With HSE06 ΔSCF on r2SCAN+rVV10 geometries, we obtain for a surface Mg atom (bonded to 5 O, and to Cl of the adsorbate; 0.2 Å above the adsorbate-free surface's top heavy atom) beside reacted HCl (split into Cl (on Mg) and H (on O)) on pristine MgO(100) (coverage 0.71 × 10¹⁴ cm⁻²) (remark: its lab check passed, but had no case like this; other products may be lower) a Mg 2p3/2 chemical shift referenced to the substrate's own Mg 2p3/2 line of 0.75 eV.
Calculations on a Mg atom (in C5H5Mg; bonded to 5 C, and to 2 Ni of the surface) of reacted MgCp2 (split into C5H5Mg (on Ni) and C5H5 (on Ni and Si)) on clean NiSi(010) (Pnma setting, b the shortest axis) (coverage 0.89 × 10¹⁴ cm⁻²) with r2SCAN ΔSCF on r2SCAN+rVV10 geometries (remark: not checked against measurements; the thin slab distorts; the surface is metastable, as it has a lower form; other products may be lower) yield a core-level Mg 2p3/2 binding-energy shift (relative to Mg bonded to 10 C in gaseous MgCp2, after adding the adsorbate-free surface's work function) of -1.81 eV, an initial-state part of the Mg 2p3/2 shift (relative to Mg bonded to 10 C in gaseous MgCp2, after adding the adsorbate-free surface's work function) of 0.68 eV and a final-state (screening) part of the Mg 2p3/2 shift (relative to Mg bonded to 10 C in gaseous MgCp2, after adding the adsorbate-free surface's work function) of -2.49 eV.